First-principles data

Ni6ScGe6 (space group P6/mmm, #191) / r²SCAN / ω_max(Γ) without LO-TO splitting: 341 cm^-1 / min. optical phonon freq.: 16 cm^-1 / vibrational frequency of scandium moving in phase with its own copies: 217 cm^-1
protactinium mononitride (space group Fm-3m, #225) / the Boltzmann equation for a metal (on r2SCAN's electron-phonon coupling, with PBEsol's spin-orbit correction) / r2SCAN electron mean free path at 300 K, including any spin-orbit correction: 22.9 nm / phonon contribution to the electrical resistivity at 300 K at the r2SCAN level, with any spin-orbit coupling (SOC) correction included: 6.30 uOhm cm / line resistivity at 8 nm linewidth and 300 K (square cross-section, r2SCAN with any spin-orbit coupling correction): 18.0 uOhm cm / Drude relaxation time at 300 K: 43.55 fs / resistivity along the most resistive direction divided by that along the least resistive (r²SCAN, any spin-orbit correction included): 1.00 / phonon-limited resistivity at 300 K along the most conductive direction (r2SCAN, with any spin-orbit correction): 6.30 uOhm cm
BiNbTi2 (space group P4/mmm, #123) / r2SCAN+rVV10, for the best-conducting or the mean polarisation (remark: above a zero of ε1 at 0.58 eV that is too damped to count) / energy of the lowest-lying plasmon mode for the most conducting or the mean polarization: 17.68 eV
Ni4TiGeO8 (space group Immm) / r2SCAN+U / shear modulus of elasticity: 85 GPa / E: 214 GPa